Computed values

We ran DFT-r2SCAN on Ag4Zn7Al (space group Cm) and found that its single-crystal elastic constant C44 is 20.2 GPa, its single-crystal elastic constant C55 is 40.3 GPa, its single-crystal elastic constant C66 is 21.2 GPa, its single-crystal elastic constant C15 is -4.1 GPa, its single-crystal elastic constant C25 is 4.8 GPa and its single-crystal elastic constant C35 is 1.2 GPa.
When MgCr4S8 (space group R3m) is calculated with DFT-r2SCAN, the single-crystal elastic constant C11 is 110 GPa, the single-crystal elastic constant C12 is 40.3 GPa, the single-crystal elastic constant C13 is 38.7 GPa, the single-crystal elastic constant C33 is 92.4 GPa, the single-crystal elastic constant C44 is 36.2 GPa and the single-crystal elastic constant C14 is -5.7 GPa.
When Nb6VRu (space group I4/mmm) is calculated with DFT-r2SCAN, the single-crystal elastic constant C11 is 255 GPa, the single-crystal elastic constant C12 is 162 GPa, the single-crystal elastic constant C13 is 134 GPa, the single-crystal elastic constant C33 is 303 GPa, the single-crystal elastic constant C44 is 49.4 GPa and the single-crystal elastic constant C66 is 88.4 GPa.
When Sr4GaAl (space group P4/mmm) is calculated with DFT-r2SCAN, the single-crystal elastic constant C11 is 43.0 GPa, the single-crystal elastic constant C12 is 10.7 GPa, the single-crystal elastic constant C13 is 12.1 GPa, the single-crystal elastic constant C33 is 31.2 GPa, the single-crystal elastic constant C44 is 14.5 GPa and the single-crystal elastic constant C66 is 19.3 GPa.
We ran DFT-r2SCAN on Ba2Mg3Zn2 (space group C2/m) and found that its single-crystal elastic constant C11 is 41.4 GPa, its single-crystal elastic constant C12 is 25.3 GPa, its single-crystal elastic constant C13 is 13.7 GPa, its single-crystal elastic constant C22 is 37.7 GPa, its single-crystal elastic constant C23 is 22.5 GPa and its single-crystal elastic constant C33 is 37.8 GPa.
When Cu5Ge2 (space group R-3m) is calculated with DFT-r2SCAN, the single-crystal elastic constant C11 is 178 GPa, the single-crystal elastic constant C12 is 126 GPa, the single-crystal elastic constant C13 is 73.4 GPa, the single-crystal elastic constant C33 is 225 GPa, the single-crystal elastic constant C44 is 21.6 GPa and the single-crystal elastic constant C14 is -22.4 GPa.
When Ni12Ga3As (space group P4/mmm) is calculated with DFT-r2SCAN, the single-crystal elastic constant C11 is 293 GPa, the single-crystal elastic constant C12 is 157 GPa, the single-crystal elastic constant C13 is 159 GPa, the single-crystal elastic constant C33 is 297 GPa, the single-crystal elastic constant C44 is 122 GPa and the single-crystal elastic constant C66 is 127 GPa.
When V3Sb(PO4)6 (space group P1) is calculated with DFT-r2SCAN, the single-crystal elastic constant C11 is 132 GPa, the single-crystal elastic constant C12 is 10.5 GPa, the single-crystal elastic constant C13 is 46.8 GPa, the single-crystal elastic constant C22 is 130 GPa, the single-crystal elastic constant C23 is 45.7 GPa and the single-crystal elastic constant C33 is 91.7 GPa.
When SrVF7 (space group P21/m) is calculated with DFT-r2SCAN, the single-crystal elastic constant C46 is -2.5 GPa.
When Ca2CrNbO6 (space group P21/c) is calculated with r2SCAN+U, the single-crystal elastic constant C44 is 109 GPa, the single-crystal elastic constant C55 is 95.3 GPa, the single-crystal elastic constant C66 is 115 GPa, the single-crystal elastic constant C15 is -0.2 GPa, the single-crystal elastic constant C25 is -3.4 GPa and the single-crystal elastic constant C35 is 7.8 GPa.
We ran DFT-r2SCAN on TaPt5 (space group C2/m) and found that its single-crystal elastic constant C46 is 4.6 GPa.
When Sr4Pt2Al3 (space group C2/m) is calculated with DFT-r2SCAN, the single-crystal elastic constant C44 is 24.2 GPa, the single-crystal elastic constant C55 is 21.0 GPa, the single-crystal elastic constant C66 is 29.4 GPa, the single-crystal elastic constant C15 is -0.9 GPa, the single-crystal elastic constant C25 is -4.9 GPa and the single-crystal elastic constant C35 is 8.0 GPa.